SiGe2N4 (Imma) was studied in LDA (VWN) (remark: doubtful: it includes the strain energy of another functional's geometry), where its mixing energy relative to Si3N4 and Ge3N4 in the Fd-3m structure equals -9.503 meV atom⁻¹.